{"formula": "K₂CdGeSe₄", "sg": "I4̄2m", "xc": "PET-OMat-S (machine-learned potential)", "volume [Å³/atom]": 29.1}